RPBE at r2SCAN's lattice gives boron replacing silicon next to phosphorus replacing silicon in beta-trisilicon tetranitride (charge state 0, C1 symmetry) a mean P–N distance (defect P to 4 N neighbours) of 1.671 Å and a mean B–N distance (defect B to 3 N neighbours) of 1.586 Å.
RPBE at r2SCAN's lattice predicts that phosphorus replacing gallium in hexagonal gallium mononitride (+2 charge state, C_3v configuration) has a mean P–N distance (defect P to 4 N neighbours) of 1.701 Å.